* amorphous InGaZnO4, Ga atom (bonded to 5 O at 1.82 to 2.04 Å), defect-free, quenched sample 5: r2SCAN meta-GGA (remark: such values missed their lab check; a learned potential made the glass; the sign means little, as η is near 1) C_Q(⁷¹Ga) -8.8 MHz, electric-field-gradient (EFG) asymmetry η 0.99
* monoclinic HfO2 (P21/c, monoclinic), nearest-neighbor Si_Hf–C_O pair, charge +2, at a 3-fold site of O, C1 symmetry: PBEsol at r2SCAN's lattice average distance between the defect C atom and 2 neighboring O atoms 1.445 Å, average distance between the defect Si atom and 2 neighboring O atoms 1.761 Å
* fluorinated bixbyite In2O3(111), with 3.4 F per nm², ligand transfer F* + HCl → Cl* + HF, which hands Cl to a top In atom (originally bonded to 3 O and 3 F), 1.78 nm² cell: HSE06-D3(BJ)//r2SCAN+rVV10 (remark: r2SCAN+rVV10 missed its lab check on barriers; a barrierless path may exist) activation energy Ea, referenced to the adsorbed state 0.34 eV, saddle-point energy relative to the separated reactants 0.11 eV, ETS − E_products(ads) 1.68 eV, max_(i<j) (Ej − Ei) along the reaction path, including desorption 1.00 eV
* Co-doped Σ3 (111)[1-10] coherent twin grain boundary of fcc Cu, substituting for Cu, 3.01 solute atoms per nm²: r2SCAN + Landauer transport (remark: this method missed its lab check on pure metals' clean boundaries; the solute hardly binds there; the solute's site lies off the boundary plane; the functionals differ widely on the added resistance; what a magnetic solute adds depends strongly on the functional; may not be converged) spin-up channel area-specific resistance 0.0669 fΩ m², RA_↓ 0.292 fΩ m²
* bilayer MoS2 (0° twist, sliding from AbA BcB to AbA CaC), under a vertical pressure of 8 GPa, sites lettered from the bottom, anions in capitals: rev-vdW-DF2 (remark: not checked against measurements; sensitive to the choice of valence shells) γDW (shear, Frenkel-Kontorova) 1.836 eV/nm, line energy of a tensile domain wall in the Frenkel-Kontorova model 2.966 eV/nm, tensile domain wall thickness in the FK model 3.20 nm
* one Nb atom on free-standing monolayer 1T-ZrS2 with one S vacancy in the upper face, where it lands from below: r2SCAN+rVV10 (remark: this method missed its lab check) z (mid-plane of the sheet = 0) -2.07 Å
* GaN(0001), with OH on three in four of the top Ga atoms and H2O on the rest, reaction O-H* + MoO2Cl2 → O-MoO2Cl* + HCl (first ligand exchange), 1.05 nm² cell: r2SCAN+rVV10 (remark: other bonds change too; the polar slab has an unscreened field) TS distance between the H and Cl atoms that become bonded 1.48 Å, TS distance between the Mo and O atoms that become bonded 1.95 Å, d(O–H) at the TS (bond cleaved) 1.34 Å, d(Mo–Cl) at the TS (bond cleaved) 3.00 Å, lower bound on ν_imag at the transition state 609 cm^-1
* polar orthorhombic (Pca21) HfO2 with Y on 3.12% of the cation sites, Sc on 3.12% of the cation sites and compensating vacancies on 1.56% of the O sites, stress-free, one quasi-random Hf30YScO63 cell: DFT-LDA (remark: not checked against measurements) bulk modulus (Voigt–Reuss–Hill average) 233 GPa, G_VRH 112 GPa
* *CH3C(CH3)N + *O → *CH3C(CH2)N + *OH on Mo(111): harmonic transition-state theory on r2SCAN+rVV10//rev-vdW-DF2 (remark: the same calculation in rev-vdW-DF2 missed its lab check on barriers) log10 k_fwd (s⁻¹ per site, unit coverages) at 200 °C 5.2, log10 k_fwd (s⁻¹ per site, unit coverages) at 300 °C 6.5, log10 k_fwd (s⁻¹ per site, unit coverages) at 400 °C 7.5, base-10 logarithm of the per-site reverse rate constant in s⁻¹ at 300 °C and unit coverages 6.4
* tetragonal (P42/nmc) phase of Hf0.75Zr0.25O2 doped with Sc on 6.25% of cation sites, with 1.56% of the O sites vacant for charge compensation, stress-free, one quasi-random Hf23Zr7Sc2O63 cell: DFT (PBEsol) (remark: not checked against measurements) mean electronic dielectric constant 5.25
* amorphous InGaZnO_x (In/Ga/Zn molar ratio 2/2/1), O atom (bonded to 3 In and 1 Ga; 3.67 Å from the defect) at interstitial H (charge +1; as a hydroxyl; nearest metals Ga at 2.3 Å, Ga at 2.5 Å, Ga at 2.6 Å, In at 2.7 Å and In at 3.5 Å): r2SCAN meta-GGA (remark: not checked against measurements; a learned potential made the glass; includes a lasting rearrangement of the glass; without the cell's charged background, about 0.2 eV higher per unit of positive charge; with the core hole its sign may differ) initial-state ΔBE(O 1s) vs. the O mean in the defect-free film -0.18 eV, O 1s binding energy shift without final-state effects, relative to the same atom in the absence of the defect -0.02 eV
* α-Al2O3 (R-3c, rhombohedral), Hf_Al defect, charge 0, spin 1/2, about C3 symmetry, nucleus: Al with 6 O at 1.84 to 1.97 Å, 3.62 Å from the atom with the most spin, mean of 3 alike: r2SCAN on HSE06 geometries (remark: the isotropic part lacks core polarization) ²⁷Al Fermi contact coupling A_iso 3.83 MHz, b(²⁷Al) = (A∥ − A_iso)/2 0.30 MHz